DFT results

NaV3N4 (01-13) surface (#164) by r2SCAN -> work function φ 3.60 eV
Cd3W4Se8Cl6 (#149) by r2SCAN -> enthalpy of formation -0.93 eV atom⁻¹
ZnAl2GeN4 (#111) by r2SCAN -> enthalpy of formation -0.95 eV atom⁻¹
Ti4Ta2Sn3C4 (#194) by r2SCAN -> magnetic moment per atom 0.00 μB per atom
BiCdSbO6 (P312), (0001) surface by band alignment in G0W0 (on r2SCAN's bands) -> G0W0 ionization potential of the most stable surface 8.89 eV, E_vac − E_CBM (G_0W_0) 6.47 eV
Hf2Zr4Pb2SnC4 (#160) by r2SCAN -> elongation of the equilibrium crystal shape 1, flatness of the Wulff polyhedron 5.59, area fraction of the dominant facet family in the Wulff shape 75 %, average surface energy of the equilibrium crystal shape 0.57 J m⁻², E_f of a 5 nm nanoparticle -0.686 eV atom⁻¹, Wadell sphericity of the Wulff polyhedron 0.57
Li2MgNi2 (01-12) surface (#166), spin-paired calculation by PBEsol (remark: perhaps lowered by a distortion) -> surface energy 0.71 J m⁻²
Ba2V2O7 (barium pyrovanadate) (#12), (021) surface plane by r2SCAN -> E_vac − E_VBM 7.09 eV
In3GaN4 (#26) by r2SCAN -> density 6.78 g cm⁻³, cohesive energy 3.87 eV atom⁻¹
Cu3Sc2AlO6 (#12) by r2SCAN -> atomic volume 11.7 Å³/atom
pyrite-type rhodium ditelluride (210) surface by r2SCAN+rVV10 -> surface energy 0.79 J m⁻²
Y2NF3 (#122) by r2SCAN0 -> calculated direct band gap 5.92 eV, calculated band gap with SOC 5.62 eV, density 5.10 g cm⁻³, energy relative to competing phases 63 meV per atom
In2Se5 (#15) by HSE06 -> calculated direct band gap 1.92 eV
CoRuAlSi (#99) by r2SCAN (remark: the magnetic order is undecided) -> largest site-resolved magnetic moment 0.69 Bohr magnetons, saturation magnetisation μ_0M_s 0.12 T, absolute value of the spin polarization at E_F 23 %, energy of the lowest non-ferromagnetic order relative to the ferromagnetic state 2 meV per magnetic atom
ScHf2Ge3 (001) surface (#62) by r2SCAN -> surface energy 1.28 J m⁻²
Pd8AuZn2 (51-1) surface (#12) by r2SCAN -> surface energy 1.40 J m⁻²